compound & symmetry & case & method & remark & ¹⁴N principal hyperfine coupling constant (smallest in magnitude) [MHz] & ¹⁴N HFC principal value A_ii (second largest in magnitude) [MHz] & A(¹⁴N) principal value (largest in magnitude) [MHz] & core-polarization contribution to the ¹⁴N isotropic hyperfine coupling constant [MHz] \\
\hline
β-Si3N4 & - & (v_N + P_Si) complex, charge +1, spin 1/2, on the N site with 3 Si at a mean 1.74 Å, about C1 symmetry, nucleus: N with 3 Si at 1.72 to 1.74 Å, 4.48 Å from the atom with the most spin & HSE06 & this charge is never the stable one & 10.7 & 10.8 & 20.5 & -2.95 \\
Si2N2O & Cmc21 & vacancy of O next to a vacancy of Si, charge -3, spin 1/2, about C1 symmetry, nucleus: N with 2 Si at 1.61 to 1.62 Å, 3.77 Å from the atom with the most spin & HSE06 & - & 3.44 & 3.46 & 4.86 & -0.29 \\